DFT results

We ran r2SCAN meta-GGA on LuPb in Cmcm, no. 63 (keeping the ScPb lattice) and found that its average nearest-neighbor distance ⟨d_NN⟩ is 2.969 Å and its average distance from the Lu site to its 9 nearest neighbors is 3.204 Å. When vacancy-ordered double perovskite Rb2TeBr6 in Fm-3m (on the lattice of Cs2TeBr6) is calculated with r2SCAN meta-GGA, the average nearest-neighbor distance ⟨d_NN⟩ is 2.986 Å and the average distance from the Rb site to its 12 nearest neighbors is 3.911 Å. We ran r2SCAN meta-GGA on GeO2 in Pna21 (+1% uniaxial strain along [100]) (remark: doubtful: two programs disagree under PBEsol) and found that its average nearest-neighbor distance ⟨d_NN⟩ is 1.742 Å, its shortest O–neighbor distance in the first coordination shell is 1.742 Å and its largest O–ligand distance in the first coordination shell is 1.748 Å. We ran r2SCAN meta-GGA on B4P3Sb in Amm2, no. 38 (uniaxial strain ∥ [100]: +1.5%, transverse dimensions constant) and found that its average nearest-neighbor distance ⟨d_NN⟩ is 1.997 Å, its shortest B–neighbor distance in the first coordination shell is 1.930 Å and its largest B–ligand distance in the first coordination shell is 2.193 Å. When BeAg2GeS4 in I-4, no. 82 (+2.25% [110]/[001] shear strain) is calculated with r2SCAN meta-GGA, the average nearest-neighbor distance ⟨d_NN⟩ is 2.236 Å, the shortest S–neighbor distance in the first coordination shell is 2.108 Å and the largest S–ligand distance in the first coordination shell is 2.578 Å. We ran r2SCAN meta-GGA on rhombohedral Al4C3 (+1.8% [0001]/[11-20] shear strain) and found that its average nearest-neighbor distance ⟨d_NN⟩ is 1.960 Å, its shortest Al–neighbor distance in the first coordination shell is 1.914 Å and its largest Al–ligand distance in the first coordination shell is 2.161 Å. When PdZn3N in Pm-3m, no. 221 (keeping the PdCu3N lattice) is calculated with r2SCAN meta-GGA, the average nearest-neighbor distance ⟨d_NN⟩ is 2.081 Å and the average distance from the Zn site to its 2 nearest neighbors is 1.922 Å. We ran r²SCAN+D3(BJ) on BiPO2F6 in P-1 (on the lattice of SbPO2F6) and found that its average nearest-neighbor distance ⟨d_NN⟩ is 1.741 Å and its average distance from the Bi site to its 6 nearest neighbors is 2.030 Å. When ZrHfZn in I4mm, no. 107 (keeping the ZrTiZn lattice) is calculated with r2SCAN meta-GGA, the average nearest-neighbor distance ⟨d_NN⟩ is 2.809 Å and the average distance from the Hf site to its 13 nearest neighbors is 3.030 Å. When Ga2Al2BP5 in R3m, no. 160 (under biaxial strain of +1.5% in the (10-10) plane, other dimensions fixed) is calculated with r2SCAN meta-GGA, the average nearest-neighbor distance ⟨d_NN⟩ is 2.259 Å, the shortest P–neighbor distance in the first coordination shell is 1.990 Å and the largest P–ligand distance in the first coordination shell is 2.391 Å. We ran HSE06 hybrid DFT on ZnAl4Sb4S in R3m (+3.38% shear strain between [0001] and [1-100]) and found that its average nearest-neighbor distance ⟨d_NN⟩ is 2.556 Å, its shortest Zn–neighbor distance in the first coordination shell is 2.563 Å and its largest Zn–ligand distance in the first coordination shell is 2.650 Å. We ran DFT (PBEsol) on Heusler NbRu2Ga (keeping the NbRu2Al lattice) and found that its average nearest-neighbor distance ⟨d_NN⟩ is 2.652 Å and its average distance from the Ga site to its 8 nearest neighbors is 2.652 Å. We ran r2SCAN meta-GGA on BaYZn4 in Immm (on the lattice of CaYZn4) and found that its average nearest-neighbor distance ⟨d_NN⟩ is 2.722 Å and its average distance from the Ba site to its 12 nearest neighbors is 3.171 Å. We ran r2SCAN meta-GGA on Co3Ga2Ge in Cmmm, no. 65 (+1.2% [100]/[001] shear strain) and found that its average nearest-neighbor distance ⟨d_NN⟩ is 2.441 Å, its shortest Co–neighbor distance in the first coordination shell is 2.417 Å and its largest Co–ligand distance in the first coordination shell is 2.972 Å. We ran HSE06+D3 on ordered MgBr0.5I1.5 in Pm, no. 6 (uniaxial strain ∥ [010]: +3%, transverse dimensions constant) and found that its average nearest-neighbor distance ⟨d_NN⟩ is 2.802 Å, its shortest Mg–neighbor distance in the first coordination shell is 2.688 Å and its largest Mg–ligand distance in the first coordination shell is 2.943 Å. We ran r2SCAN meta-GGA on Co3PtSi4 in R3, no. 146 (keeping the Co3NiSi4 lattice) and found that its average nearest-neighbor distance ⟨d_NN⟩ is 2.278 Å and its average distance from the Pt site to its 13 nearest neighbors is 2.547 Å.